Relaxed structures from a DFT study of N on P's site at the In core of the 30° Shockley partial in InP (F-43m)

They can include metastable forms and reference structures, such as a clean host or a free molecule. Learned potentials proposed many of the starting structures, and made any amorphous part.

The defect in the dipole's cell (In288NP287, charge +2), relaxed in r2SCAN:
576
Lattice="22.3452 -20.4671 0.9988 21.172 20.4671 -0.9253 0 0 16.707" pbc="T T T"
P 13.004 9.788 -0.401
In 27.547 7.231 -0.263
P 27.515 9.781 -0.259
In 15.431 10.633 -0.277
In 29.913 10.637 -0.342
P 15.459 13.202 -0.259
P 17.895 6.392 -0.223
P 25.147 6.377 -0.191
In 20.313 7.229 -0.187
P 20.283 9.785 -0.207
In 22.697 10.63 -0.204
P 22.698 13.186 -0.167
In 17.888 14.039 -0.175
In 25.104 14.036 -0.202
P 22.819 2.969 -0.097
In 17.971 3.839 -0.148
In 25.218 3.825 -0.125
P 17.956 16.602 -0.082
P 25.127 16.591 -0.119
In 20.384 17.47 -0.061
In 15.861 0.444 0.04
In 22.953 0.418 0.045
P 13.522 -0.478 0.142
In 20.707 -2.981 0.178
In 13.55 -3.032 0.293
In 28.009 -2.99 0.251
P 30.526 -7.23 0.399
P 32.974 -3.748 0.384
In 11.177 -6.563 0.48
In 32.944 -6.344 0.492
P 11.227 -4.049 0.493
P 8.741 -7.29 0.618
In 6.345 -3.009 0.735
In 35.424 -3.025 0.821
P 6.386 -0.445 0.87
In 4.052 0.467 0.989
P 42.935 -0.436 1.1
P 35.73 -0.469 1.199
In 40.546 0.435 1.168
P 4.396 3.002 1.24
In 6.852 3.829 1.304
P 6.915 6.386 1.421
P 33.551 3.146 1.544
In 35.975 3.925 1.468
P 35.971 6.46 1.526
P 9.972 -0.636 1.631
In 33.561 0.664 1.566
In 9.355 7.198 1.62
P 11.891 2.922 1.72
In 31.178 7.225 1.653
P 31.149 9.78 1.708
In 11.791 10.658 1.67
In 14.303 3.826 1.85
In 28.857 3.852 1.828
P 14.243 6.384 1.769
P 28.775 6.396 1.816
P 16.65 9.792 1.825
In 26.31 10.629 1.837
P 21.527 6.379 1.909
In 16.668 7.231 1.856
In 23.935 7.228 1.895
P 23.904 9.782 1.883
In 19.073 10.631 1.882
P 19.09 13.191 1.916
P 26.305 13.183 1.872
In 21.507 14.043 1.932
P 19.189 2.979 1.962
P 26.466 2.975 1.951
In 21.6 3.825 1.979
P 21.562 16.602 2.022
In 23.975 17.467 1.996
P 24.198 -0.437 2.134
P 31.393 -0.432 2.102
In 12.242 0.411 2.145
In 19.352 0.43 2.144
In 26.591 0.426 2.113
In 21.909 -16.616 2.229
P 16.952 -0.425 2.19
P 19.482 -17.472 2.255
P 21.994 -14.059 2.325
In 24.415 -13.21 2.336
In 22 -6.387 2.342
P 21.939 -3.831 2.27
In 17.104 -2.978 2.301
In 24.351 -2.99 2.282
In 17.208 -13.174 2.381
P 17.204 -10.627 2.417
P 24.442 -10.65 2.371
In 19.615 -9.784 2.371
In 26.864 -9.808 2.42
P 19.588 -7.23 2.357
P 26.862 -7.243 2.392
In 14.754 -6.402 2.443
P 14.711 -3.846 2.407
P 29.254 -3.83 2.375
In 31.682 -2.99 2.433
In 29.284 -6.401 2.47
In 9.961 -3.101 2.475
P 31.722 -10.69 2.566
In 12.375 -9.816 2.555
P 12.358 -7.27 2.603
P 34.159 -7.227 2.609
In 7.534 -6.438 2.712
In 36.595 -6.421 2.829
P 7.559 -3.887 2.773
In 7.817 0.427 2.802
P 36.649 -3.85 2.92
In 39.095 -3.013 3.009
P 2.961 -0.439 3.097
P 39.296 -0.449 3.229
In 0.575 0.438 3.155
In 36.942 0.478 3.311
P 8.127 2.927 3.377
P 37.093 3.02 3.549
In 34.788 7.276 3.641
In 10.588 3.721 3.748
In 32.337 3.931 3.707
P 10.58 6.306 3.732
P 32.374 6.456 3.762
In 12.998 7.207 3.84
P 13.003 9.784 3.779
In 29.937 10.638 3.804
In 27.558 7.239 3.911
P 27.531 9.79 3.911
In 15.428 10.632 3.906
P 15.452 13.201 3.932
P 15.532 2.973 3.976
P 30.003 2.999 3.963
In 17.959 3.821 4.036
In 25.237 3.829 4.035
P 17.889 6.379 3.957
P 25.159 6.381 3.979
In 20.309 7.224 3.993
P 20.287 9.782 3.972
In 22.701 10.633 3.976
P 22.714 13.193 4.011
In 17.88 14.038 4.005
In 25.125 14.05 3.976
P 22.837 2.974 4.069
P 17.937 16.601 4.1
P 25.187 16.612 4.057
In 20.363 17.462 4.118
P 27.791 -0.453 4.226
P 20.593 -0.433 4.218
In 15.665 0.428 4.241
In 22.984 0.423 4.208
In 30.147 0.467 4.167
P 23.105 -17.471 4.318
In 25.535 -16.615 4.332
In 18.341 -16.601 4.378
P 25.618 -14.058 4.429
In 20.801 -13.196 4.421
P 23.212 -7.237 4.439
In 18.381 -6.389 4.448
P 18.323 -3.835 4.382
P 25.576 -3.842 4.391
In 20.725 -2.985 4.352
In 27.994 -3.006 4.438
P 13.225 -0.434 4.369
P 18.387 -14.047 4.461
In 28.045 -13.217 4.501
P 28.083 -10.654 4.52
P 20.814 -10.64 4.458
In 16.004 -9.791 4.518
In 23.23 -9.796 4.456
P 15.977 -7.243 4.514
In 25.631 -6.402 4.469
In 13.477 -2.984 4.474
P 13.603 -10.655 4.61
In 30.511 -9.815 4.636
P 30.522 -7.237 4.581
P 32.969 -3.768 4.582
In 11.115 -6.357 4.664
In 32.944 -6.363 4.678
P 11.059 -3.768 4.685
P 8.74 -7.275 4.782
In 6.433 -3.004 4.906
In 35.417 -3.01 5.007
P 6.727 -0.442 4.996
In 4.282 0.426 5.133
P 42.852 -0.442 5.278
In 40.469 0.437 5.349
P 35.697 -0.443 5.38
P 4.427 2.981 5.407
In 6.871 3.812 5.462
P 6.924 6.375 5.585
In 35.972 3.934 5.671
P 35.975 6.466 5.73
P 33.545 3.164 5.842
In 9.358 7.197 5.79
In 11.791 10.658 5.849
In 33.537 0.68 5.876
P 11.841 2.887 5.927
In 31.147 7.287 5.864
P 31.139 9.826 5.889
In 14.275 3.795 6.038
P 14.229 6.361 5.951
P 28.763 6.401 6
In 16.657 7.218 6.032
P 16.646 9.782 6.002
In 26.317 10.618 6.012
P 19.208 2.98 6.135
P 26.423 2.967 6.141
In 28.797 3.856 6.064
P 21.536 6.377 6.084
In 23.946 7.219 6.073
P 23.91 9.774 6.058
In 19.07 10.627 6.056
P 19.09 13.189 6.088
P 26.303 13.17 6.053
In 21.507 14.044 6.103
In 21.622 3.823 6.155
P 21.566 16.604 6.187
In 23.979 17.477 6.153
P 16.977 -0.431 6.287
P 24.171 -0.444 6.316
P 31.368 -0.445 6.294
In 19.372 0.43 6.28
In 26.559 0.418 6.296
In 21.919 -16.612 6.42
P 19.501 -17.476 6.462
P 21.993 -14.056 6.505
In 24.41 -13.201 6.516
P 24.44 -10.644 6.548
P 19.584 -7.23 6.542
In 21.996 -6.391 6.524
P 14.714 -3.851 6.533
P 21.931 -3.835 6.455
In 17.106 -2.983 6.457
In 24.341 -2.996 6.464
In 17.215 -13.172 6.566
P 17.203 -10.625 6.604
In 19.614 -9.784 6.553
In 26.863 -9.807 6.601
P 26.858 -7.244 6.571
In 14.761 -6.404 6.601
P 29.245 -3.835 6.558
In 31.673 -3.003 6.63
In 12.105 0.403 6.565
P 31.723 -10.693 6.743
In 12.38 -9.817 6.69
P 12.363 -7.272 6.691
In 29.28 -6.405 6.653
P 34.157 -7.229 6.795
In 7.536 -6.468 6.897
In 9.927 -3.103 6.914
In 36.586 -6.398 7.014
P 7.531 -3.918 6.992
P 36.627 -3.825 7.117
In 39.079 -3.004 7.193
P 2.983 -0.426 7.184
In 7.678 0.445 7.227
In 0.586 0.437 7.268
P 39.255 -0.442 7.425
In 36.883 0.467 7.568
P 8.084 2.964 7.578
P 9.931 -0.629 7.739
P 37.085 3.015 7.745
In 34.771 7.31 7.837
In 10.557 3.742 7.943
P 10.572 6.322 7.911
P 32.356 6.498 7.948
In 32.331 3.972 7.99
In 12.995 7.213 8.017
P 13.003 9.789 7.958
In 29.924 10.619 8.007
P 15.562 2.978 8.147
P 17.899 6.39 8.13
In 27.557 7.223 8.109
P 20.287 9.783 8.146
P 27.522 9.773 8.097
In 15.429 10.639 8.081
In 22.701 10.627 8.149
P 15.456 13.209 8.105
In 25.108 14.033 8.149
P 30 3.004 8.15
In 17.976 3.838 8.204
In 25.242 3.818 8.248
P 25.157 6.371 8.166
In 20.318 7.227 8.166
P 22.701 13.184 8.185
In 17.886 14.043 8.177
P 25.129 16.588 8.232
P 22.836 2.969 8.261
P 17.951 16.605 8.268
In 20.379 17.472 8.289
P 20.553 -0.426 8.404
P 27.764 -0.449 8.391
In 15.863 0.444 8.394
In 22.959 0.417 8.396
In 30.124 0.466 8.354
P 23.114 -17.475 8.5
In 25.545 -16.618 8.498
In 20.709 -2.979 8.531
P 13.525 -0.478 8.495
In 18.327 -16.605 8.568
P 18.388 -14.051 8.643
P 25.621 -14.061 8.598
In 20.799 -13.199 8.603
P 20.815 -10.643 8.636
In 23.23 -9.799 8.637
P 23.212 -7.241 8.617
In 18.369 -6.38 8.628
In 25.629 -6.403 8.648
P 18.302 -3.825 8.562
P 25.571 -3.845 8.567
In 13.551 -3.033 8.646
In 27.985 -2.998 8.62
In 28.052 -13.23 8.669
P 28.084 -10.663 8.696
In 15.991 -9.778 8.698
P 15.959 -7.226 8.696
P 13.579 -10.61 8.791
In 30.511 -9.818 8.814
P 30.522 -7.24 8.76
In 11.179 -6.566 8.832
P 11.229 -4.051 8.845
P 32.971 -3.762 8.766
In 32.941 -6.351 8.859
P 8.746 -7.304 8.968
In 6.348 -3.014 9.085
In 35.406 -2.923 9.206
P 6.387 -0.449 9.22
In 4.054 0.466 9.339
P 42.917 -0.432 9.438
In 40.521 0.433 9.501
P 35.564 -0.373 9.603
P 4.398 3.001 9.594
In 6.853 3.83 9.658
P 6.916 6.387 9.776
In 35.924 3.913 9.857
P 35.972 6.457 9.901
P 9.973 -0.637 9.983
In 9.355 7.2 9.975
In 11.792 10.665 10.029
P 11.892 2.922 10.073
P 33.513 3.193 10.068
P 14.245 6.383 10.122
In 31.161 7.265 10.082
P 31.143 9.812 10.089
In 14.304 3.825 10.201
P 28.774 6.387 10.195
In 16.669 7.23 10.207
P 16.653 9.791 10.175
P 23.907 9.779 10.236
In 19.075 10.632 10.232
In 26.314 10.628 10.191
P 26.307 13.182 10.224
P 19.194 2.979 10.315
P 26.474 2.973 10.343
In 21.606 3.823 10.334
In 28.875 3.838 10.299
P 21.531 6.378 10.262
In 23.941 7.224 10.252
P 19.091 13.192 10.265
In 21.507 14.044 10.281
In 23.976 17.468 10.345
P 31.285 -0.445 10.43
P 21.562 16.604 10.369
P 16.957 -0.423 10.544
P 24.187 -0.439 10.492
In 12.243 0.41 10.497
In 19.359 0.43 10.498
In 26.579 0.42 10.481
In 21.904 -16.619 10.602
P 21.933 -3.833 10.625
In 24.344 -2.992 10.641
P 19.481 -17.478 10.656
P 21.992 -14.063 10.684
In 17.203 -13.174 10.74
In 24.412 -13.214 10.693
P 24.438 -10.654 10.727
In 19.614 -9.785 10.726
P 26.852 -7.252 10.748
P 19.586 -7.231 10.712
In 21.997 -6.388 10.698
P 29.23 -3.844 10.733
In 17.107 -2.976 10.656
In 33.496 0.741 10.712
P 17.204 -10.626 10.773
In 26.86 -9.813 10.776
In 14.756 -6.398 10.799
In 29.272 -6.406 10.827
P 14.713 -3.843 10.762
In 9.962 -3.102 10.827
In 31.642 -2.961 10.781
P 31.724 -10.688 10.924
In 12.377 -9.808 10.914
P 12.359 -7.262 10.958
P 34.16 -7.22 10.972
In 7.537 -6.442 11.061
P 7.56 -3.891 11.124
In 36.589 -6.385 11.184
In 7.817 0.426 11.153
P 36.639 -3.813 11.28
In 39.093 -3.004 11.361
P 2.959 -0.439 11.443
In 0.572 0.437 11.493
P 39.329 -0.45 11.576
In 36.95 0.404 11.676
P 8.13 2.926 11.73
P 37.007 2.975 11.947
In 34.777 7.295 12.008
In 10.59 3.722 12.1
P 10.581 6.307 12.085
P 13.005 9.785 12.133
P 32.374 6.476 12.176
In 12.999 7.208 12.193
In 29.927 10.659 12.178
P 15.531 2.973 12.328
In 32.496 3.945 12.328
P 17.889 6.379 12.308
P 25.158 6.381 12.34
In 20.309 7.225 12.343
In 27.558 7.242 12.281
P 20.287 9.784 12.322
P 27.528 9.794 12.271
In 15.43 10.634 12.253
In 22.701 10.635 12.326
P 15.456 13.202 12.271
In 25.124 14.053 12.326
P 22.831 2.972 12.431
P 30.115 2.978 12.382
In 17.957 3.821 12.386
In 25.23 3.827 12.408
P 22.713 13.195 12.361
In 17.883 14.039 12.355
P 17.943 16.6 12.447
P 25.186 16.614 12.408
In 20.366 17.462 12.468
P 20.594 -0.433 12.577
P 27.766 -0.447 12.599
In 15.666 0.428 12.594
In 22.987 0.422 12.571
In 30.15 0.406 12.565
P 23.113 -17.474 12.678
In 25.54 -16.614 12.688
P 18.323 -3.836 12.738
P 25.571 -3.845 12.747
In 20.724 -2.986 12.709
P 13.225 -0.432 12.723
In 18.252 -16.621 12.757
P 18.373 -14.064 12.816
P 25.621 -14.057 12.784
In 20.787 -13.207 12.778
P 20.807 -10.649 12.813
In 23.224 -9.801 12.812
P 23.209 -7.242 12.794
In 18.382 -6.389 12.804
In 25.627 -6.403 12.826
In 13.478 -2.982 12.828
In 27.986 -2.994 12.798
In 28.048 -13.212 12.856
P 28.087 -10.648 12.875
In 16.007 -9.789 12.874
P 15.979 -7.241 12.87
P 30.531 -7.223 12.932
P 32.98 -3.724 12.917
P 13.606 -10.64 12.968
In 30.514 -9.802 12.991
In 11.115 -6.352 13.019
In 32.946 -6.318 13.029
P 11.059 -3.763 13.039
P 8.736 -7.258 13.144
In 6.432 -3.004 13.255
P 6.724 -0.442 13.347
In 35.42 -2.911 13.365
In 4.278 0.426 13.484
In 33.585 0.999 13.541
P 42.877 -0.444 13.627
In 40.499 0.435 13.689
P 35.745 -0.38 13.808
P 4.433 2.981 13.76
In 6.876 3.813 13.815
P 6.927 6.377 13.938
In 35.678 3.843 14.017
N 33.577 3.177 14.12
P 35.932 6.394 14.076
In 9.36 7.201 14.143
In 31.148 7.312 14.247
In 11.793 10.667 14.199
P 11.841 2.887 14.281
P 14.23 6.36 14.303
P 31.134 9.845 14.261
In 14.274 3.795 14.391
In 28.821 3.836 14.408
P 21.529 6.379 14.437
P 28.769 6.394 14.359
In 16.657 7.218 14.383
In 23.937 7.225 14.424
P 16.647 9.782 14.35
P 23.903 9.779 14.412
In 19.07 10.627 14.408
In 26.309 10.626 14.366
P 19.091 13.189 14.441
P 26.299 13.178 14.407
P 19.197 2.98 14.489
P 26.435 2.97 14.505
In 21.607 3.825 14.507
In 21.508 14.044 14.456
P 21.567 16.605 14.54
In 23.979 17.478 14.506
P 16.975 -0.432 14.642
P 31.569 -0.286 14.64
In 19.369 0.43 14.635
P 24.175 -0.443 14.684
In 26.563 0.42 14.667
P 19.491 -17.477 14.805
In 21.909 -16.61 14.769
P 21.93 -3.84 14.812
In 17.105 -2.983 14.812
In 24.341 -2.996 14.82
P 21.994 -14.055 14.857
In 17.173 -13.219 14.913
In 24.412 -13.196 14.869
P 24.447 -10.637 14.901
In 19.598 -9.802 14.906
P 19.578 -7.244 14.896
P 26.877 -7.225 14.923
In 21.991 -6.397 14.878
P 14.713 -3.851 14.888
P 29.292 -3.786 14.9
In 31.711 -2.854 14.941
In 12.104 0.403 14.918
P 17.188 -10.66 14.956
In 12.377 -9.809 15.046
In 26.871 -9.791 14.953
P 12.362 -7.265 15.046
In 14.761 -6.403 14.955
In 29.301 -6.363 14.998
P 31.726 -10.688 15.095
P 34.161 -7.219 15.138
In 7.529 -6.455 15.256
P 7.528 -3.908 15.348
In 9.926 -3.1 15.269
In 36.595 -6.403 15.351
P 36.65 -3.833 15.433
In 39.097 -3.004 15.543
P 2.987 -0.426 15.54
In 0.591 0.437 15.626
In 7.675 0.444 15.58
P 39.344 -0.452 15.788
In 36.988 0.456 15.855
P 8.085 2.963 15.932
In 32.528 3.822 15.947
P 37.02 3.008 16.032
P 9.929 -0.627 16.094
In 34.76 7.309 16.158
In 10.557 3.741 16.297
P 10.572 6.321 16.263
P 32.393 6.378 16.252
In 12.995 7.212 16.369
P 15.558 2.978 16.502
P 30.122 3.019 16.453
In 30.181 0.479 16.636
P 23.119 -17.474 16.842
In 25.549 -16.616 16.847
P 20.549 -0.428 16.76
P 27.819 -0.437 16.754
In 18.276 -16.608 16.883
P 25.624 -14.058 16.949
P 18.3 -3.828 16.915
P 25.59 -3.835 16.919
P 18.379 -14.057 16.989
In 20.794 -13.203 16.951
In 28.055 -13.226 17.021
P 28.087 -10.657 17.048
P 20.814 -10.646 16.988
In 15.99 -9.786 17.046
In 23.23 -9.796 16.988
P 15.959 -7.233 17.048
P 23.219 -7.238 16.969
In 18.367 -6.384 16.98
In 25.637 -6.395 16.998
P 13.577 -10.615 17.141
In 30.513 -9.811 17.163
